First-principles data

Crystal & Symmetry & Method & Volumetric mass density [g/cc] & Energy relative to competing phases [meV per atom] & Cohesive energy [eV/atom] \\
\hline
Li$_2$AgCuF$_6$ & R$\bar{3}$ & r²SCAN & 4.35 & 34 & 3.71 \\